Computed values

LAK on r²SCAN geometries predicts that an O atom (bonded to 3 Ga; 2.77 Å from the defect) (the lower in coupling of 2 such) at an O vacancy holding one H (charge +1; as H on metal; the missing O was bonded to 2 Ga and 1 Zn; nearest metals Ga at 2.0 Å, Ga at 2.0 Å, Zn at 2.6 Å, Ga at 3.1 Å and Ga at 3.3 Å) in amorphous gallium zinc oxide with an atomic Ga:Zn ratio of 5:1 (remark: such values missed their lab check; a learned potential made the glass) has a quadrupole coupling C_Q of ¹⁷O of 5.13 MHz.
DFT-PBEsol gives Pca2₁ ZrO₂ with an uncompensated oxygen-vacancy concentration of 1.56% of the O sublattice ((111) film at 0% biaxial strain, Zr32O63 cell, uniform polarization reversal with oxygen crossing the cation planes, through Pbcm) (remark: not checked against measurements) a switching barrier of 129.1 meV per formula unit, an energy of the reversed state relative to the start, with the dopants left in place of 0.1 meV per formula unit and a spontaneous polarization (half the charge switched along c) of 65.2 μC/cm².